Task: estimate the r²SCAN on r²SCAN+rVV10 geometries result for a C atom (in C5HF6O2; bonded to 3 F and C; one of 2 alike) of reacted hexafluoroacetylacetone (enol) (split into C5HF6O2 (on Ga) and H (on O)) on amorphous InGaZnO4 with 6.9 OH per nm² (coverage 0.86 per nm²) (remark: one small patch, and a learned potential made the glass; the surface is metastable, as it has a lower form; other products may be lower; less sure, as electrons probably drifted into a level that the hole pulls down).
Answer: Bader charge of C (with the core hole, counting its charge) 0.89 e and adsorbate's gain of Bader electrons with the core hole (which overstates the charge transfer) 0.13

Task: estimate the r²SCAN on r²SCAN+rVV10 geometries result for a C atom (bonded to 3 H and In; one of 3 alike) of intact adsorbed InMe3 on NH<sub>2</sub>/NH-terminated β-Si<sub>3</sub>N<sub>4</sub>(0001) with 6.0 NH<sub>2</sub> nm⁻² and 6.0 NH nm⁻² (surface coverage 0.67 nm⁻²).
Answer: Bader charge of C (ground state) -0.37 e, Bader charge of C (with the core hole, counting its charge) -1.19 e, adsorbate's gain of Bader electrons with the core hole (which overstates the charge transfer) 0.09 and range of the initial-state C 1s shifts over the like atoms (highest less lowest) 0.11 eV

Task: estimate the r²SCAN on r²SCAN+rVV10 geometries result for a C atom (in C2H5; bonded to 2 H and C, and to Si of the surface) of reacted AlEt3 (split into C4H10Al (on Ge) and C2H5 (on Si)) on Si<sub>0.5</sub>Ge<sub>0.5</sub>(100)-2×1 with 1 ML of H (one on every dimer atom) (surface coverage 0.82 nm⁻²) (remark: one random arrangement of the alloy; other products may be lower).
Answer: Bader charge of C (ground state) -0.72 e, Bader charge of C (with the core hole, counting its charge) -1.41 e and adsorbate's gain of Bader electrons with the core hole (which overstates the charge transfer) 0.29

Task: estimate the r²SCAN on r²SCAN+rVV10 geometries result for a C atom (bonded to N and 3 C) of gaseous (tert-butylimido)tris(diethylamido)tantalum (Ta(NtBu)(NEt2)3) (isolated-molecule calculation).
Answer: Bader charge of C (ground state) 0.52 e and Bader charge of C (with the core hole, counting its charge) -0.64 e

Q: What does r²SCAN on r²SCAN+rVV10 geometries give for a C atom (in C2H6GaO; bonded to 2 H, C and Ga) of the adsorbed product of the step O-GaEt2* + H2O → O-GaEt(OH)* + C2H6 (earlier: GaEt3 binds at O-H and loses Et as C2H6) on (101) surface of α-cristobalite SiO<sub>2</sub> with a single-silanol density of 4.9 nm⁻² (surface coverage 0.61 nm⁻²) (remark: the product may have lower forms)?
A: The Bader charge of C (ground state) is -0.34 e, the Bader charge of C (with the core hole, counting its charge) is -1.18 e and the adsorbate's gain of Bader electrons with the core hole (which overstates the charge transfer) is 0.14.

Q: What does r²SCAN on r²SCAN+rVV10 geometries give for a C atom (in C5MoO5; bonded to O and Mo; C-O 1.14 Å, C-Mo 2.08 Å; one of 4 alike) of the adsorbed product of the step Mo(CO)6 → Mo(CO)5* + CO on hydroxylated monoclinic HfO<sub>2</sub> (-111) facet with 2.3 terminal OH and 2.3 μ-OH groups per nm² (surface coverage 0.76 nm⁻²) (remark: the product may have lower forms)?
A: The Bader charge of C (ground state) is 0.91 e, the Bader charge of C (with the core hole, counting its charge) is 0.39 e, the adsorbate's gain of Bader electrons with the core hole (which overstates the charge transfer) is 0.16 and the range of the initial-state C 1s shifts over the like atoms (highest less lowest) is 0.11 eV.

Task: estimate the r²SCAN on r²SCAN+rVV10 geometries result for a C atom (bonded to 2 H, C and Ga; C-C 1.52 Å, C-Ga 2.04 Å) of intact adsorbed GaEt3 on clean Si(100)-p(2×2) with buckled dimers (surface coverage 0.85 nm⁻²) (remark: at best metastable, as a reacted form is lower).
Answer: Bader charge of C (ground state) -0.29 e, Bader charge of C (with the core hole, counting its charge) -1.11 e and adsorbate's gain of Bader electrons with the core hole (which overstates the charge transfer) 0.29

Q: What does r²SCAN on r²SCAN+rVV10 geometries give for a C atom (in CH3; bonded to 3 H, and to O of the surface) of reacted AlMeCl2 (split into AlCl2 (on Ir and O) and CH3 (on O)) on Ir(111) slab with a p(2×2) array of O adatoms in threefold fcc positions (¼ monolayer) (surface coverage 0.98 nm⁻²) (remark: other products may be lower)?
A: The Bader charge of C (ground state) is 0.43 e, the Bader charge of C (with the core hole, counting its charge) is -0.61 e and the adsorbate's gain of Bader electrons with the core hole (which overstates the charge transfer) is 0.83.

Q: What does r²SCAN on r²SCAN+rVV10 geometries give for a C atom (in C6H6N; bonded to H and 2 C; one of 4 alike) of the adsorbed product of the step aniline → NHPh* + H* (aniline dissociates at a bond to H) on pristine Cu(111) (surface coverage 1.14 nm⁻²) (remark: the product may have lower forms)?
A: The Bader charge of C (ground state) is -0.10 e, the Bader charge of C (with the core hole, counting its charge) is -1.28 e, the adsorbate's gain of Bader electrons with the core hole (which overstates the charge transfer) is 0.62 and the range of the initial-state C 1s shifts over the like atoms (highest less lowest) is 0.30 eV.

Q: What does r²SCAN on r²SCAN+rVV10 geometries give for a C atom (bonded to O and Ru, and to 3 Ru of the surface; one of 3 alike) of intact adsorbed tricarbonyl(2,3-dimethylbutadiene)ruthenium on pristine Ru(0001) (surface coverage 0.99 nm⁻²) (remark: at best metastable, as a reacted form is lower)?
A: The Bader charge of C (ground state) is 0.43 e, the Bader charge of C (with the core hole, counting its charge) is -0.26 e, the adsorbate's gain of Bader electrons with the core hole (which overstates the charge transfer) is 1.07 and the range of the initial-state C 1s shifts over the like atoms (highest less lowest) is 0.13 eV.

Task: estimate the r²SCAN on r²SCAN+rVV10 geometries result for a C atom (bonded to 3 H and Si; one of 3 alike) of intact adsorbed SiMe3(OMe) on bare TiN(100) (coverage 0.86 per nm²) (remark: the hole is probably overscreened in this small cell).
Answer: Bader charge of C (with the core hole, counting its charge) -1.50 e and adsorbate's gain of Bader electrons with the core hole (which overstates the charge transfer) 0.53

Task: estimate the r²SCAN (VASP) result for C substituting for Ge at an intrinsic stacking fault (ISF) on (111) in Ge (space group Fd-3m) (net charge 0 e).
Answer: Bader charge of C (on the site nearest the fault plane) -1.2 e, shortest C-Ge distance (on the site nearest the fault plane) 2.105 Å, displacement of C off its site (on the site nearest the fault plane) 0.02 Å, Bader charge of C (far from the fault) -1.1 e, shortest C-Ge distance (far from the fault) 2.112 Å and displacement of C off its site (far from the fault) 0.00 Å